Formula, System, Theory, Remark, "Molecular areal density of lowest energy per molecule (candidates 3.94, 4.51 and 5.26) [molecules/nm²]"
bare Cu(100), "ordered monolayer of the phosphonic acid C4H11O3P (R-PO(OH)2 → RPO3* + H2, R = butyl)", r²SCAN+rVV10 on rev-vdW-DF2 geometries, this kind of calculation missed its lab check, 3.94